InAlSb2 (space group Cm), Si substituting for In, 1 in 9
functional: DFT-PBEsol
density of states within about 0.4 eV of the Fermi level: 0.403 states/eV per atom

Y4ZnAl3 (110) (space group P4/mmm), 7.5 Å film
functional: HSEsol
theoretical band gap: 0.00 eV

CaPtPdGa2 (space group I-4m2), neutral Pd vacancy, 25-atom cell
functional: DFT-r2SCAN
mean outward shift of the defect site's first shell of neighbours: -0.356 Å
largest shift of a host atom: 0.364 Å

Cd5HgSe6 (space group Cm), Cu substituting for Cd (site 4 of 5), 1 in 15
functional: WC
remark: doubtful
net spin moment of the cell: 0.000 μB
largest spin moment on one atom: 0.000 μB

Sr3CaHf4O12 (space group Pm), Hf-site Zr (site 1 of 2), 1 in 8
functional: DFT-HSE06
lattice constant a: 5.717 Å
lattice constant b: 8.126 Å
lattice constant c: 5.789 Å
mean distance from the doped site to its 6 nearest neighbours: 2.093 Å
change in volume per atom: 0.125 %

Rb2NaRhBr6 (space group P-3m1), neutral F at an interstitial site, 30-atom cell
functional: DD-PBE0
theoretical widest gap near the Fermi level: 2.674 eV
theoretical gap between filled and empty levels: 0.871 eV
net spin moment of the cell: 1 μB
largest spin moment on one atom: 0.287 μB

A15 V3Sn, Sn-site Rh, 25% Rh
functional: DFT-HSE06
density of states within about 0.4 eV of the Fermi level: 0.839 states/eV per atom

Mn3Sn (0001) (space group P63/mmc), 8.5 Å film
functional: DFT-PBEsol
mean distance to the nearest neighbour: 2.522 Å
distance between the film's outermost nuclei: 6.942 Å
shortest distance between two atoms: 2.434 Å

LaCoN3 (100) (space group P-1), 16.2 Å film
functional: HISS+SOC
electron affinity: 1.65 eV

TaSn2S4Se2 (space group P1)
functional: r2SCAN+D3(BJ)
density of states within about 0.4 eV of the Fermi level: 0.217 states/eV per atom

AuBi (110) (space group Fm-3m), 10.3 Å film
functional: DFT-PBEsol
theoretical band gap: 0.00 eV

La2RuPt3As4 (space group P-4m2), neutral Pt vacancy (5-fold site), 30-atom cell, from the pure elements
functional: SCAN+rVV10
remark: doubtful: it includes the strain energy of another functional's geometry
formation energy: 2.17 eV

avogadrite (KBF4) (space group Pnma), (100) surface, 8.6 Å film
functional: vdW-DF3-opt2
remark: doubtful: it includes the strain energy of another functional's geometry
surface energy: 0.31 J/m2

Sr4ZnIn3 (110) (space group P4/mmm), 13.9 Å film
functional: DFT (LDA)
work function: 2.34 eV

Hf2PdSi2 (010) (space group C2/m), 7.8 Å film
functional: SevenNet-l3i5 (machine-learned potential)
surface energy: 1.86 J/m2

VW2Pd12 (space group I4/m)
functional: DFT-PBEsol
volume: 14.4 Å³/atom

YbRu2Si2 (space group I4/mmm), neutral missing Yb atom, 25-atom cell, from the pure elements
functional: DFT-HSE06
remark: doubtful: it includes the strain energy of another functional's geometry
formation energy: 4.15 eV

Mg5Ni (space group P4/mmm), (110) surface, 8.8 Å film
functional: optB88-vdW
theoretical band gap: 0.00 eV

TiCu2Al (10-10) (space group P63/mmc), 7.1 Å film
functional: DFT-HSE06
work function: 3.85 eV

BeCdZn2S4 (space group R3m), neutral antisite Zn on the Be sublattice, 32-atom cell, from the pure elements
functional: DFT-PBEsol
formation energy: 0.16 eV

double perovskite Ba2YMoO6 (110), 11.8 Å film
functional: DFT (LDA)
remark: doubtful: it includes the strain energy of another functional's geometry
surface energy: 1.52 J/m2

SrAgTaS4 (001) (space group P21/m), 7.7 Å film
functional: HISS+SOC
theoretical band gap: 3.45 eV

Zr6In2N (111) (space group Fm-3m), 20.6 Å film
functional: DFT-HSE06
work function: 4.16 eV

Mn2ZnC (space group P63/mmc)
functional: DFT-HSE06
theoretical band gap: 0.00 eV